Crystal, Space group, System, Functional, Result
chalcopyrite ZnSnN2, I-42d, "(110) surface, 6.7 Å film", HSE12, electron affinity (EA) 4.33 eV
BaAg5Ga2, Immm, "(010) surface, 7.5 Å film", DFT-PBEsol, γ_surf 0.84 J/m^2
hexagonal TiCoGe (10-10) surface, "P63mc, no. 186", thickness t = 6.9 Å, DFT (r2SCAN), γ_surf 2.51 J/m^2
tetragonal PtAu2Zn, "I-4m2, no. 119", "neutral Pt-on-Au antisite (Pt_Au) (site 2 of 2), 32-atom supercell, referenced to the pure elements", DFT (r2SCAN), defect formation energy -0.09 eV